Compound	Space group	Method	Density [g/cm³]	Energy above competing phases [meV/atom]	Cohesive energy [eV/atom]
CsVTe2	C2/c	r²SCAN	4.39	32	3.32